clean TiN(100) surface, RuO4 adsorbed on a full inhibitor layer of 1,3-dimethylimidazol-2-ylidene (bound by IMe → C5H7N2* + ½ H2; 3.4 per nm²), less one molecule per cell,, lateral cell area: 1.78 nm² / r²SCAN+rVV10 (remark: its electronic state is in doubt) / nearest-neighbour distance from the molecule's O to surface Ti: 1.78 Å / h(Ru) of the precursor above the uppermost heavy atom of the unperturbed layer: -1.8 Å / net Bader charge of the adsorbed molecule: -2.17 e
amorphous TiO2 with 4.1 OH per nm², H2O adsorbed on a full inhibitor layer of butanethiol (bound by BuSH + OH* → C4H9S* + H2O; 2.7 per nm²), 1.46 nm² cell / r²SCAN+rVV10 (remark: one patch of a glass that a learned potential made) / nearest-neighbour distance from the molecule's O to surface Ti: 2.29 Å / net Bader charge of the adsorbed molecule: 0.03 e
clean TiSi2(001) with the C54 structure, Hf(NO3)4 adsorbed, lateral cell area: 1.57 nm² / r²SCAN+rVV10 (remark: a lower, reacted state exists; a structure isn't fully relaxed; includes a rearrangement of the surface; the slab has a lower form) / nearest-neighbour distance from the molecule's O to surface Ti: 1.97 Å / nearest-neighbour distance from the molecule's N to surface Ti: 2.06 Å / largest N-O bond stretch on adsorption: 13 % / net Bader charge of the adsorbed molecule: -1.73 e